Computed values

| crystal | space group | theory | states at the Fermi level [per eV per atom] |
|---|---|---|---|
| Zn<sub>3</sub>Au<sub>2</sub>Ca<sub>3</sub> | Cmcm | r2SCAN | 0.56 |